First-principles data

LDA on r2SCAN+rVV10 geometries run on Si in place of Hf paired with a vacancy of O at the 180° domain wall on (010) in polar orthorhombic (Pca21) HfO2, with the tetragonal pattern kept and the polar layers in register, charge 0, defect at (0, 0, 0) and (0.25, -0.25, 0.25) of the non-polar parent's cell, 3-fold O site, one defect per 53 Å² of wall (remark: not checked against measurements; the defect partly reverses its neighbours) finished: size of its energy difference between the two domains = 0.406 eV
LDA on r2SCAN+rVV10 geometries run on Mg dopant on the Hf site at the 180° (100) domain wall in orthorhombic Pca2_1 Hf₀.₅Zr₀.₅O₂, tetragonal order reversed, polar layers in registry, cation planes alternating along the c axis, q = -2 e, defect site (0, 0, 0) referred to the non-polar parent cell, 1 defect / 51 Å² of wall (remark: not checked against measurements; uncorrected for its images' field, which can attract the wall) finished: size of its energy difference between the two domains = 0.005 eV
HSE06 on r2SCAN+rVV10 geometries run on (Gd_Hf, V_O) defect pair at the 180° domain wall parallel to (100) in the polar orthorhombic Pca2₁ phase of HfO₂, reversed-tetragonal wall with registered polar layers, Q = +1, defect parts at (0, 0, 0) and (0.25, -0.25, 0.25) in the non-polar parent's cell, O on a 3-fold site, one defect per 51 Å² of domain wall (remark: not checked against measurements; uncorrected for its images' field, which can attract the wall) finished: size of its energy difference between the two domains = 0.016 eV